DFT results

When Sc3Mg2In in P4/mmm is calculated with r2SCAN, the mean Bader charge (Sc) is 1.08 e, the mean Bader charge (Mg) is -0.67 e and the mean Bader charge (In) is -1.90 e. When Yb2Zn17 in R-3m is calculated with r2SCAN, the mean Bader charge (Yb) is 1.38 e and the mean Bader charge (Zn) is -0.16 e. We ran r2SCAN on TiAuGa in F-43m and found that its mean Bader charge (Ti) is 1.55 e, its mean Bader charge (Au) is -1.77 e and its mean Bader charge (Ga) is 0.22 e. When HfTaCAs in P-3m1 is calculated with r2SCAN, the mean Bader charge (Hf) is 1.80 e, the mean Bader charge (Ta) is 1.63 e, the mean Bader charge (C) is -2.12 e and the mean Bader charge (As) is -1.31 e. When Cs2(AsF6)Cl in R-3m is calculated with r2SCAN, the mean Bader charge (Cs) is 0.92 e, the mean Bader charge (As) is 3.26 e, the mean Bader charge (Cl) is -0.86 e and the mean Bader charge (F) is -0.71 e. We ran r2SCAN on Y3AgGa3Ge2 in P-62m and found that its mean Bader charge (Y) is 1.60 e, its mean Bader charge (Ag) is -0.84 e, its mean Bader charge (Ga) is -0.32 e and its mean Bader charge (Ge) is -1.49 e. When Nb7Fe6B8 in P6/m is calculated with r2SCAN, the mean Bader charge (Nb) is 1.29 e, the mean Bader charge (Fe) is -0.21 e and the mean Bader charge (B) is -0.97 e. When Zr2CoNi in P2_1/m is calculated with r2SCAN, the mean Bader charge (Zr) is 1.39 e, the mean Bader charge (Co) is -1.38 e and the mean Bader charge (Ni) is -1.39 e. We ran r2SCAN on Ba4RhAg in C2/c and found that its mean Bader charge (Ba) is 0.92 e, its mean Bader charge (Rh) is -2.07 e and its mean Bader charge (Ag) is -1.61 e. We ran r2SCAN on Mg3In4Ga in C2/m and found that its mean Bader charge (Mg) is 1.43 e, its mean Bader charge (In) is -0.79 e and its mean Bader charge (Ga) is -1.15 e. When delta-NbN is calculated with r2SCAN, the mean Bader charge (Nb) is 1.84 e and the mean Bader charge (N) is -1.84 e. We ran r2SCAN on Sc5CCl8 in C2/m and found that its mean Bader charge (Sc) is 1.72 e, its mean Bader charge (C) is -2.41 e and its mean Bader charge (Cl) is -0.77 e. We ran r2SCAN on La8Zn2Al in C2/m and found that its mean Bader charge (La) is 0.54 e, its mean Bader charge (Zn) is -1.32 e and its mean Bader charge (Al) is -1.69 e. When K3PaV2O8 in C2/m is calculated with r2SCAN, the mean Bader charge (K) is 0.86 e, the mean Bader charge (Pa) is 2.93 e, the mean Bader charge (V) is 2.07 e and the mean Bader charge (O) is -1.21 e. We ran r2SCAN on Ca3Ag4Al2 in C2/m and found that its mean Bader charge (Ca) is 1.39 e, its mean Bader charge (Ag) is -1.33 e and its mean Bader charge (Al) is 0.57 e. When LaAu3Al2 in Cmmm is calculated with r2SCAN, the mean Bader charge (La) is 1.64 e, the mean Bader charge (Au) is -1.38 e and the mean Bader charge (Al) is 1.25 e. We ran r²SCAN+U on ZnNiSnO(PO4)2 in Pnma and found that its mean Bader charge (Zn) is 1.44 e, its mean Bader charge (Ni) is 1.40 e, its mean Bader charge (Sn) is 2.69 e, its mean Bader charge (P) is 3.89 e and its mean Bader charge (O) is -1.48 e. When MoMnSb in F-43m is calculated with r2SCAN, the mean Bader charge (Mo) is 0.48 e, the mean Bader charge (Mn) is -0.19 e and the mean Bader charge (Sb) is -0.29 e. When AgMnIrCl6 in P-31c is calculated with r²SCAN+U, the mean Bader charge (Ag) is 0.67 e, the mean Bader charge (Mn) is 1.45 e, the mean Bader charge (Ir) is 1.05 e and the mean Bader charge (Cl) is -0.53 e. When ZrPd12Bi3 in P4/mmm is calculated with r2SCAN, the mean Bader charge (Zr) is 1.83 e, the mean Bader charge (Pd) is -0.31 e and the mean Bader charge (Bi) is 0.62 e. We ran r²SCAN+rVV10 on C14H10O5 in C2/c and found that its mean Bader charge (C) is 0.30 e, its mean Bader charge (H) is 0.20 e and its mean Bader charge (O) is -1.23 e. When Ba2CaCrN4 in Pmmn is calculated with r2SCAN, the mean Bader charge (Ba) is 1.40 e, the mean Bader charge (Ca) is 1.45 e, the mean Bader charge (Cr) is 1.78 e and the mean Bader charge (N) is -1.51 e. When Ca2Pt2Si3 in Cmcm is calculated with r2SCAN, the mean Bader charge (Ca) is 1.37 e, the mean Bader charge (Pt) is -1.22 e and the mean Bader charge (Si) is -0.10 e. When CeAu2Si2 in I4/mmm is calculated with r2SCAN, the mean Bader charge (Ce) is 1.59 e, the mean Bader charge (Au) is -0.89 e and the mean Bader charge (Si) is 0.09 e.